DFT-PBEsol predicts that rhombohedral BaRh2Ga (space group R-3m) has a softest optical mode frequency at q = 0 (negative if unstable) of 44.48 cm⁻¹, a basal-plane resistivity due to electron-phonon scattering at 300 K of 36.08 micro-ohm cm, a c-axis ρ_e-ph at 300 K of 178.1 micro-ohm cm, an electron-phonon coupling constant λ of 0.893 and a conduction-electron mean free path at 300 K of 5.234 nm. DFT-HSE06 predicts that tetragonal AgHf2Ti (space group P4/mmm) has a softest optical mode frequency at q = 0 (negative if unstable) of 92.64 cm⁻¹. optPBE-vdW predicts that tetragonal ZrHf2Ru (space group P4mm) has a softest optical mode frequency at q = 0 (negative if unstable) of 93.53 cm⁻¹. DFT-HSE06 gives L10 VPt (-2% equibiaxial strain in (001)) a softest optical mode frequency at q = 0 (negative if unstable) of 180.2 cm⁻¹. r²SCAN+D3(BJ) predicts that monoclinic TiSnSe4 (space group C2/m) (ε_biax = +2.4% in the (100) plane, all other strains zero) has a softest optical mode frequency at q = 0 (negative if unstable) of -82.56 cm⁻¹. MACE-MPA-0 (machine-learned potential) gives Mg2HfZr7Zn2 (space group I4mm) (+3% uniaxial strain along [001], other dimensions held) a softest optical mode frequency at q = 0 (negative if unstable) of 61.65 cm⁻¹. WC gives cubic LiCu2Si (space group Fm-3m) a softest optical mode frequency at q = 0 (negative if unstable) of 142.1 cm⁻¹. DFT-PBEsol predicts that HfPdNiAl (space group P63mc) has a softest optical mode frequency at q = 0 (negative if unstable) of 90.05 cm⁻¹, a basal-plane resistivity due to electron-phonon scattering at 300 K of 18.55 micro-ohm cm, a c-axis ρ_e-ph at 300 K of 28.24 micro-ohm cm, an electron-phonon coupling constant λ of 0.418 and a conduction-electron mean free path at 300 K of 6.016 nm. DFT-PBEsol gives tetragonal AgBiF4 (space group P4/mmm) a softest optical mode frequency at q = 0 (negative if unstable) of 68.19 cm⁻¹, a mean electronic dielectric constant ε_∞ of 3.444, a linear CTE α_avg (300 K) of 23.54 ppm/K, a linear thermal expansion coefficient perpendicular to the c axis at 300 K of 20.70 ppm/K, an α_c at 300 K of 29.23 ppm/K and a mean Gruneisen parameter ⟨γ⟩ (300 K) of 2.183. EAM (force field) gives Ti2Au3 (space group C2/m) a softest optical mode frequency at q = 0 (negative if unstable) of 74.68 cm⁻¹. DFT-PBEsol gives hexagonal ScZn2 (space group P6/mmm) a softest optical mode frequency at q = 0 (negative if unstable) of 115.7 cm⁻¹. DFT-PBEsol gives orthorhombic TaCo5 (space group Cmmm) (constrained to the TaRh5 lattice) a softest optical mode frequency at q = 0 (negative if unstable) of 79.96 cm⁻¹.